crystal	system	functional	nearest-neighbor distance from the molecule's Cl to inhibitor H [Å]	nearest-neighbor distance from the molecule's Zr to inhibitor C [Å]	vertical distance of the precursor's Zr above the undisturbed layer's highest heavy atom [Å]	total Bader charge of the adsorbed molecule [e]
pristine W(110)	ZrCl4 adsorbed on a full inhibitor layer of aniline (bound by aniline → C6H6N* + ½ H2; 2.7 per nm²), lateral cell area: 1.48 nm²	r²SCAN+rVV10	2.32	2.66	0.2	-0.15